{"formula": "alpha-Al2O3", "sg": "R-3c", "case": "Na on Al's site, charge +1, spin 3/2, about C3 symmetry, nucleus: Al with 6 O at 1.83 to 2.00 Å, 1.86 Å from the atom with the most spin, mean of 3 alike", "xc": "DD-PBE0 on HSE06 geometries", "remark": "the ground state is unsure; the sign means little, as η is near 1", "quadrupole coupling eQVzz/h of ²⁷Al [MHz]": -2.20}
{"formula": "AlN (aluminum nitride)", "case": "pair made of zinc replacing aluminum and zinc replacing aluminum (Zn_Al–Zn_Al), charge 0, spin 1, about Cs symmetry, nucleus: Al with 4 N at 1.87 to 1.90 Å, 1.87 Å from the atom with the most spin, mean of 2 alike", "xc": "HSE06", "remark": "sensitive to the k-mesh", "quadrupole coupling eQVzz/h of ²⁷Al [MHz]": 4.33, "field-gradient asymmetry η": 0.47, "net spin on the atom (in its Voronoi cell) [electrons]": -0.002, "net s spin on the atom (in its PAW sphere) [electrons]": -0.003, "net p spin on the atom (in its PAW sphere) [electrons]": -0.005, "net d spin on the atom (in its PAW sphere) [electrons]": 0.003}